Computed values

At the r²SCAN's bands fitted to HSE06's (with spin-orbit coupling) level, Zn2SiTe4 [I-42m] shows an Eg used (HSE06+SOC) of 1.79 eV.
At the Boltzmann equation in r²SCAN+U level, Mg2VO3 [P-3m1] (remark: without scattering by spins) shows a κL,max/κL,min at room temperature from the r²SCAN+U phonon BTE of 1.36, a lattice thermal conductivity along the least conductive direction at room temperature (BTE, r2SCAN+U) of 24.99 W/m·K and an average κ_lat (r2SCAN+U, 300 K) of 31.06 W/m·K.
At the r2SCAN level, ordered Ga0.25Al0.75N [Pmn2_1] shows a bulk modulus B0 of 207 GPa.
As measured, Ni3V2O8 (Cmce) has a density of 4.86 g/cm³ (powder, X-ray density, X-ray and neutron diffraction). At the r²SCAN+U+rVV10 level, kagome-staircase nickel orthovanadate shows a crystal density of 4.90 g/cm^3 and an energy above the lowest-energy combination of other phases of -27 meV atom⁻¹.
At the r2SCAN level, Co21B6Sb2 [Fm-3m] shows a crystal density of 8.87 g/cm^3, an energy above the lowest-energy combination of other phases of 53 meV atom⁻¹, a cohesive energy Ec of 4.96 eV atom⁻¹ and a DOS at EF of 0.88 per eV per atom.
According to r²SCAN+U with independent particles and HSE06's gap, at long wavelengths, NdCu3Fe4O12 [Im-3] (gap: HSE06, wavelength: 589, thickness: 30) has a zero-frequency IPA refractive index n(0) of 2.84 and a static birefringence Δn (IPA) of 0.000.
According to r2SCAN, LiMgPdSn [F-43m] has a net magnetic moment μ of 0.00 μB per atom.
According to PBEsol, Zr3HgO(111) surface [Pm-3m] has an E_surf of 1.66 J/m^2.